PET-OMAD-S (machine-learned potential) predicts that rhombohedral GaAl2As3 in R3, rhombohedral has a B_0 of 69 GPa.
rVV10 gives monoclinic LuSbCl6 in C2, monoclinic a directional harmonic mean hole mass ⟨1/m_h*⟩⁻¹ of 2.108 m₀, a VRH shear modulus G of 6.45 GPa, a Hill-averaged Young's modulus of 16.82 GPa and a ν_VRH of 0.303.